Compound; Symmetry; Case; experiment; Theory; Calculated energy gap [eV]
La2Sc3; R-3m, rhombohedral; -; -; HSE; 0.00
Ga2Al3SbP4; Cm; -; -; N12; 0.81
Ag2Zn8Ga; C2/m, monoclinic; -; -; HSE; 0.00
InGa2AlP4; P3m1; (11-20) surface, 9.8 Å film; -; HISS; 2.51
(10-10)-oriented CoPtF6 surface; R-3, rhombohedral; 5.8 Å thin film; -; HISS; 1.23
ordered Cu2ZnSnSe0.5S1.5Te2; Cm, monoclinic; -; -; HSE03; 0.15
Cu3VSSe3; R3m; -; -; PBEsol+DMFT; 0.70
MgTi3O6; -; (11-20) film, ~8 Å thick, indexed on the ordered crystal's axes, outermost O replaced by Se; -; r²SCAN; 0.34
(100)-oriented K2PdS2 surface; Immm, orthorhombic; 10.8 Å thin film; -; HSE; 0.87
(101)-oriented LiLuS2 surface; I41/amd, tetragonal; 9.5 Å thin film; -; r2SCAN+D3(BJ); 2.88
(110)-oriented MgSc3Ir2 surface; P4/mmm, tetragonal; 6.6 Å thin film; -; HSE; 0.00
(100)-oriented Mg2Zn2Al surface; P4/mbm, tetragonal; 16.5 Å thin film; -; GGA-PBEsol; 0.00
Pb2OPo; P4/nmm, tetragonal; -; -; HSE03; 0.82
W2Ga2Al7; -; (010) film, ~12 Å thick, indexed on the ordered crystal's axes, outermost Ga replaced by Pb; -; HSE; 0.00
ordered BaSe0.75Te0.25; I4/mmm, tetragonal; -; -; DD-r2SCANH; 3.16
(010)-oriented Mg3HfTi2N6 surface; C2/m, monoclinic; 4.6 Å thin film; -; HSEsol; 1.13
ScHfAg; Pnma; (100) surface, 9.5 Å film; -; HSE; 0.00
ordered TiMnCoSn0.5Ge0.5; P-4m2, tetragonal; -; -; HSEsol; 1.02
(101)-oriented CsIF surface; I4/mmm, tetragonal; 8.5 Å thin film; -; r²SCAN; 2.20
(010)-oriented β-silver gallate surface; -; 3.5 Å thin film; bulk AgGaO2 (β, Pna21): band gap = 2.1 eV; HSE; 2.69
(100)-oriented LaAuGaAl2 surface; Imm2, orthorhombic; 4.3 Å thin film; -; HSE03; 0.00
Mg6S4TeSe; P1, triclinic; -; -; vdW-DF3-opt2; 2.43
YAgS2; P-421m, tetragonal; -; -; HISS; 2.67
TiNiAl2; P4/mmm; (110) surface, 4.0 Å film; -; HSE; 0.00